Relaxed structures from a DFT study of Sr on Hf's site next to interstitial H in HfO2 (Pca21)

They can include metastable forms, forms that only their symmetry keeps from distorting, and reference structures, such as a clean host or a free molecule. Many lattices were held, and may come from another functional. Learned potentials proposed many of the starting structures, and made any amorphous part.

A supercell with the defect (1 H, 31 Hf, 64 O and 1 Sr atoms, charge -1), relaxed in r2SCAN:
97
Lattice="10.4922 0 0 0 5.0301 10.1176 5.2461 -10.0602 0" pbc="T T T"
Hf 8.034 -6.191 0.018
Hf 13.286 -6.191 0.007
Hf 8.03 -1.172 -0.001
O 11.73 -5.392 1.146
O 4.154 -4.994 1.162
O 1.383 -0.156 1.231
O 4.01 0.357 1.231
O 6.673 -5.213 1.267
O 9.225 -4.788 1.267
O 6.62 -0.196 1.256
O 9.252 0.213 1.255
O 11.029 -2.782 1.685
O 3.391 -1.894 1.73
O 5.949 -7.899 1.816
O 5.905 -2.89 1.842
O 11.173 -7.94 1.891
O 13.796 -7.194 1.853
O 8.548 -7.142 1.861
O 8.488 -2.103 1.859
Sr 12.998 -3.831 2.432
Hf 5.09 -6.218 2.548
Hf 10.333 -6.18 2.522
Hf 7.698 -3.854 2.52
Hf 10.312 -1.16 2.501
Hf 5.078 -1.13 2.494
Hf 2.465 1.176 2.492
Hf 7.693 1.164 2.53
O 6.515 -5.254 3.786
O 9.083 -4.834 3.8
O 1.284 -0.257 3.776
O 6.503 -0.213 3.809
O 3.905 0.245 3.774
O 9.111 0.183 3.799
O 11.653 -5.284 3.892
O 3.96 -4.91 3.912
O 4.497 -2.179 4.341
O 15.04 -7.254 4.361
O 9.787 -7.196 4.391
O 7.18 -2.878 4.371
O 9.857 -2.183 4.36
O 1.932 2.117 4.358
O 7.195 2.139 4.369
O 12.462 -2.901 4.689
H 13.232 -3.481 4.803
Hf 8.038 -6.233 5.047
Hf 5.449 -3.884 5.049
Hf 5.458 1.187 5.045
Hf 13.29 -6.215 5.064
Hf 10.593 -3.931 5.107
Hf 8.058 -1.176 5.055
Hf 2.865 -1.028 5.088
Hf 10.67 1.138 5.051
O 6.632 -5.233 6.31
O 9.239 -4.86 6.329
O 6.659 -0.203 6.325
O 11.893 -0.194 6.316
O 4.036 0.223 6.31
O 9.273 0.187 6.325
O 11.895 -5.226 6.36
O 14.492 -4.789 6.36
O 5.938 -2.868 6.882
O 8.562 -2.172 6.875
O 3.308 -2.115 6.914
O 0.684 2.163 6.874
O 5.948 2.153 6.887
O 3.309 2.879 6.899
O 8.555 2.87 6.875
O 11.128 -2.919 6.993
Hf 10.328 -6.209 7.6
Hf 15.541 -6.198 7.587
Hf 7.678 -3.858 7.587
Hf 12.936 -3.837 7.617
Hf 5.073 -1.176 7.599
Hf 10.319 -1.179 7.604
Hf 2.435 1.192 7.607
Hf 7.701 1.165 7.589
O 6.446 -5.207 8.827
O 9.105 -4.815 8.829
O 11.724 -0.18 8.803
O 3.844 0.211 8.827
O 9.078 0.183 8.847
O 11.72 -5.232 8.868
O 14.326 -4.836 8.865
O 6.47 -0.201 8.853
O 7.177 -2.867 9.412
O 4.547 -2.177 9.381
O 9.797 -2.132 9.441
O 1.928 2.167 9.421
O 7.177 2.152 9.412
O 4.558 2.868 9.386
O 9.755 2.86 9.363
O 12.439 -2.877 9.451
Hf 5.407 -3.86 10.106
Hf 10.67 -3.834 10.113
Hf 5.424 1.16 10.11
Hf 10.642 1.158 10.107
Hf 2.809 3.896 10.097

A supercell with the defect (1 H, 31 Hf, 64 O and 1 Sr atoms, charge -1), relaxed in HSE06:
97
Lattice="10.4922 0 0 0 5.0301 10.1176 5.2461 -10.0602 0" pbc="T T T"
Hf 10.669 -8.86 0.006
Hf 8.033 -6.194 0.025
Hf 13.284 -6.197 0.016
Hf 5.423 -3.868 0
Hf 8.027 -1.176 0.006
O 11.737 -5.383 1.149
O 4.162 -5.003 1.167
O 1.398 -0.144 1.235
O 4.022 0.347 1.24
O 6.684 -5.202 1.268
O 9.234 -4.794 1.274
O 6.631 -0.189 1.263
O 9.263 0.203 1.26
O 11.044 -2.765 1.672
O 3.413 -1.913 1.711
O 5.959 -7.888 1.805
O 8.558 -7.15 1.847
O 13.804 -7.206 1.841
O 5.918 -2.88 1.829
O 8.499 -2.115 1.847
O 11.183 -7.931 1.88
Sr 13.001 -3.831 2.438
Hf 10.336 -6.182 2.527
Hf 7.7 -3.853 2.526
Hf 10.311 -1.165 2.508
Hf 5.079 -1.135 2.501
Hf 2.469 1.181 2.498
Hf 7.694 1.167 2.539
Hf 5.09 -6.223 2.555
O 6.506 -5.244 3.788
O 9.074 -4.844 3.805
O 1.275 -0.248 3.781
O 6.494 -0.202 3.814
O 3.895 0.234 3.779
O 9.101 0.172 3.804
O 11.643 -5.277 3.898
O 3.953 -4.92 3.921
O 15.031 -7.267 4.346
O 4.492 -2.188 4.329
O 9.849 -2.195 4.346
O 1.923 2.129 4.344
O 9.779 -7.207 4.376
O 7.171 -2.868 4.36
O 7.186 2.149 4.358
O 12.457 -2.893 4.68
H 13.221 -3.472 4.804
Hf 8.039 -6.236 5.052
Hf 13.29 -6.218 5.072
Hf 5.448 -3.883 5.055
Hf 10.592 -3.93 5.115
Hf 8.057 -1.18 5.063
Hf 2.866 -1.03 5.098
Hf 10.671 1.142 5.058
Hf 5.458 1.191 5.051
O 6.645 -5.221 6.311
O 9.251 -4.87 6.333
O 6.674 -0.192 6.329
O 11.91 -0.178 6.319
O 4.052 0.208 6.313
O 9.288 0.175 6.329
O 11.906 -5.216 6.365
O 14.503 -4.8 6.368
O 5.945 -2.858 6.872
O 8.57 -2.183 6.864
O 3.317 -2.127 6.904
O 0.691 2.176 6.861
O 5.957 2.164 6.875
O 3.318 2.867 6.883
O 8.564 2.859 6.864
O 11.138 -2.908 6.982
Hf 10.327 -6.214 7.607
Hf 15.541 -6.201 7.595
Hf 7.676 -3.854 7.594
Hf 12.936 -3.836 7.624
Hf 5.072 -1.182 7.607
Hf 10.318 -1.183 7.612
Hf 2.434 1.198 7.617
Hf 7.701 1.169 7.596
O 6.432 -5.194 8.829
O 9.091 -4.826 8.834
O 11.708 -0.166 8.804
O 3.828 0.196 8.832
O 11.706 -5.222 8.873
O 14.313 -4.845 8.871
O 6.456 -0.19 8.856
O 9.064 0.174 8.852
O 7.168 -2.856 9.401
O 12.428 -2.866 9.439
O 4.539 -2.188 9.373
O 9.789 -2.142 9.431
O 1.916 2.181 9.406
O 7.166 2.164 9.4
O 9.743 2.85 9.352
O 4.547 2.853 9.369
Hf 5.407 -3.857 10.115
Hf 10.639 1.163 10.115
Hf 2.808 3.892 10.104

A supercell with the defect (1 H, 31 Hf, 64 O and 1 Sr atoms, charge -1), relaxed in PBEsol:
97
Lattice="10.4922 0 0 0 5.0301 10.1176 5.2461 -10.0602 0" pbc="T T T"
Hf 8.034 -6.191 0.017
Hf 13.287 -6.189 0.004
O 11.73 -5.392 1.149
O 4.15 -4.992 1.168
O 1.383 -0.157 1.236
O 4.012 0.353 1.237
O 6.67 -5.214 1.273
O 9.224 -4.787 1.272
O 6.62 -0.197 1.26
O 9.251 0.214 1.258
O 11.031 -2.783 1.68
O 3.389 -1.901 1.731
O 5.948 -7.899 1.813
O 13.797 -7.192 1.85
O 5.906 -2.889 1.839
O 11.172 -7.941 1.888
O 8.548 -7.143 1.858
O 8.49 -2.102 1.857
Sr 12.991 -3.835 2.43
Hf 5.089 -6.218 2.547
Hf 10.33 -6.179 2.52
Hf 7.696 -3.853 2.519
Hf 10.312 -1.159 2.498
Hf 5.075 -1.128 2.493
Hf 2.463 1.175 2.491
Hf 7.691 1.164 2.527
O 6.512 -5.252 3.791
O 9.081 -4.833 3.804
O 1.283 -0.257 3.781
O 6.504 -0.215 3.814
O 3.905 0.247 3.778
O 9.112 0.186 3.803
O 11.652 -5.285 3.896
O 3.953 -4.901 3.918
O 4.5 -2.175 4.343
O 9.785 -7.195 4.388
O 15.037 -7.25 4.358
O 7.181 -2.878 4.369
O 9.859 -2.181 4.357
O 1.93 2.117 4.354
O 7.194 2.138 4.365
O 12.471 -2.908 4.691
H 13.258 -3.498 4.791
Hf 8.04 -6.232 5.046
Hf 5.452 -3.882 5.05
Hf 10.671 1.138 5.048
Hf 5.459 1.185 5.042
Hf 13.289 -6.214 5.064
Hf 10.596 -3.93 5.108
Hf 8.061 -1.175 5.054
Hf 2.865 -1.03 5.088
O 6.633 -5.233 6.316
O 9.239 -4.859 6.334
O 6.658 -0.204 6.33
O 11.89 -0.196 6.32
O 4.035 0.225 6.315
O 9.272 0.19 6.33
O 11.894 -5.227 6.365
O 14.491 -4.787 6.365
O 5.938 -2.869 6.883
O 8.562 -2.17 6.873
O 3.309 -2.112 6.914
O 0.684 2.163 6.869
O 5.948 2.152 6.885
O 3.31 2.881 6.896
O 8.555 2.871 6.873
O 11.128 -2.921 6.992
Hf 10.326 -6.208 7.598
Hf 15.54 -6.197 7.585
Hf 7.677 -3.859 7.587
Hf 12.935 -3.837 7.615
Hf 5.072 -1.174 7.597
Hf 10.317 -1.178 7.602
Hf 2.433 1.191 7.603
Hf 7.699 1.165 7.587
O 6.447 -5.208 8.832
O 9.106 -4.813 8.834
O 11.726 -0.182 8.807
O 3.845 0.214 8.832
O 11.72 -5.234 8.872
O 14.327 -4.834 8.869
O 6.47 -0.202 8.859
O 9.078 0.184 8.851
O 7.177 -2.869 9.411
O 12.439 -2.878 9.449
O 4.547 -2.174 9.379
O 9.797 -2.131 9.439
O 1.925 2.166 9.416
O 7.176 2.151 9.41
O 4.557 2.87 9.384
O 9.753 2.861 9.36
Hf 5.408 -3.86 10.103
Hf 10.671 -3.835 10.11
Hf 5.424 1.16 10.109
Hf 10.643 1.156 10.103
Hf 2.81 3.894 10.096
Hf 8.031 3.858 10.115

A supercell with the defect (1 H, 31 Hf, 64 O and 1 Sr atoms, charge -1), relaxed in RPBE:
97
Lattice="10.4922 0 0 0 5.0301 10.1176 5.2461 -10.0602 0" pbc="T T T"
Hf 8.038 -6.191 0.009
O 11.724 -5.404 1.141
O 4.139 -4.981 1.157
O 1.36 -0.174 1.224
O 6.606 -0.209 1.244
O 9.236 0.227 1.245
O 3.996 0.369 1.216
O 6.657 -5.229 1.262
O 9.211 -4.78 1.258
O 11.005 -2.815 1.715
O 5.93 -7.919 1.835
O 3.346 -1.863 1.778
O 11.155 -7.957 1.909
O 13.78 -7.174 1.873
O 8.531 -7.129 1.883
O 5.878 -2.911 1.864
O 8.468 -2.082 1.88
Sr 12.992 -3.831 2.413
Hf 5.088 -6.212 2.537
Hf 10.332 -6.18 2.515
Hf 7.694 -3.854 2.509
Hf 10.313 -1.159 2.49
Hf 5.076 -1.127 2.485
Hf 2.459 1.17 2.483
Hf 7.691 1.161 2.516
O 6.526 -5.265 3.781
O 9.094 -4.819 3.79
O 1.295 -0.27 3.767
O 6.516 -0.23 3.8
O 9.126 0.202 3.79
O 3.92 0.265 3.767
O 11.671 -5.29 3.875
O 3.962 -4.885 3.893
O 9.805 -7.173 4.418
O 15.058 -7.227 4.385
O 7.198 -2.895 4.388
O 4.516 -2.156 4.365
O 9.875 -2.161 4.381
O 1.949 2.097 4.379
O 7.212 2.121 4.386
O 12.483 -2.917 4.692
H 13.259 -3.504 4.791
Hf 8.038 -6.23 5.039
Hf 13.29 -6.209 5.05
Hf 5.451 -3.881 5.04
Hf 8.062 -1.173 5.044
Hf 10.669 1.137 5.04
Hf 5.46 1.184 5.036
Hf 10.596 -3.933 5.092
Hf 2.864 -1.026 5.073
O 6.617 -5.249 6.305
O 9.223 -4.843 6.32
O 14.475 -4.773 6.345
O 6.641 -0.219 6.317
O 11.873 -0.213 6.309
O 4.017 0.245 6.305
O 9.256 0.205 6.318
O 11.878 -5.242 6.35
O 5.923 -2.887 6.902
O 8.546 -2.151 6.894
O 3.292 -2.094 6.933
O 5.93 2.131 6.913
O 11.16 2.142 6.896
O 3.291 2.902 6.924
O 8.538 2.89 6.893
O 11.113 -2.937 7.006
Hf 10.326 -6.206 7.59
Hf 15.541 -6.194 7.574
Hf 7.679 -3.861 7.579
Hf 12.935 -3.837 7.604
Hf 5.073 -1.171 7.587
Hf 10.319 -1.175 7.591
Hf 2.434 1.187 7.596
Hf 7.701 1.163 7.579
O 6.465 -5.227 8.823
O 9.122 -4.801 8.821
O 6.489 -0.22 8.846
O 11.745 -0.201 8.799
O 3.865 0.231 8.819
O 9.097 0.197 8.839
O 11.738 -5.249 8.856
O 14.344 -4.821 8.852
O 7.194 -2.889 9.432
O 4.563 -2.157 9.396
O 1.949 2.143 9.45
O 7.198 2.13 9.435
O 4.576 2.892 9.419
O 9.775 2.879 9.381
O 12.459 -2.899 9.468
O 9.814 -2.116 9.455
Hf 5.408 -3.862 10.093
Hf 10.672 -3.838 10.097
Hf 13.288 -1.156 10.112
Hf 5.426 1.155 10.099
Hf 10.646 1.155 10.099
Hf 2.81 3.897 10.094
Hf 8.034 3.86 10.105
